Calculated properties

- TiTaSe4 in C2/m: HSE (remark: doubtful: it includes the strain energy of another functional's geometry) ΔEf -0.81 eV per atom